Au4 Sb1 Sn3 (No. 139) was studied in r²SCAN, where its calculated band gap including spin-orbit coupling equals 0.00 eV. Within r²SCAN, Pt2 Zr13 (No. 2) is found to have a calculated band gap including spin-orbit coupling of 0.00 eV. Within HSE06, La2 Li2 O1 Sb2 (No. 139) is found to have a calculated band gap including spin-orbit coupling of 0.00 eV. Within HSE06, Bi1 La1 Se1 (No. 139) is found to have a calculated band gap including spin-orbit coupling of 0.00 eV. Au1 In2 Se1 (No. 36) was studied in r2SCAN+rVV10, where its calculated band gap including spin-orbit coupling equals 0.00 eV. In1 Te2 Y3 (No. 71) was studied in HSE06, where its calculated band gap including spin-orbit coupling equals 0.00 eV. Within r²SCAN, Au1 Sr5 Zn2 (No. 140) is found to have a calculated band gap including spin-orbit coupling of 0.00 eV. Nb2 Ta8 Zr1 (No. 12) was studied in r²SCAN, where its calculated band gap including spin-orbit coupling equals 0.00 eV.